Computed values

We ran rev-vdW-DF2//r²SCAN+rVV10 on Ti(C5Me5)(OMe)3 adsorbed on α-cristobalite SiO2(101) with 4.9 single silanols per nm² (coverage 0.61 per nm², intact) (remark: the same calculation in r2SCAN+rVV10 missed its lab check) and found that its adsorption energy E$_{ads}$ (negative = exothermic) is -1.14 eV.